Simulation summary

| Compound | Case | Theory | Remark | Result |
|---|---|---|---|---|
| Si–Si bond rupture in aqueous medium with F⁻ as the etching species (silicon represented by the cluster Si(SiH3)F2–SiH3) | no added explicit waters, c(etchant) = 1 mol dm⁻³, via an associative pathway | ωB97M-V/C-PCM//B3LYP-D4 | this method missed its lab check; no saddle was found, so a constrained structure stands in for it; with so few waters the separated reactants lie too high, so the etchant seems too reactive | activation free energy from the separated reactants to the first transition state (Si–F bond formation) at 25 °C 17.7 kJ mol⁻¹; free energy of the second transition state (Si–Si bond breaking) with respect to the isolated reactants at 25 °C -28.8 kJ mol⁻¹ |
| Hf substituted at the Nb position in non-crystalline NbN | unweighted average over sites | DFT (r2SCAN) | a learned potential made the glass | Hf Bader charge 1.97 e; Bader region volume of the Hf atom 11.7 Å3; magnetic moment of the hafnium atom, m(Hf) 0 μB; nearest-neighbour distance from Hf 2.15 Å |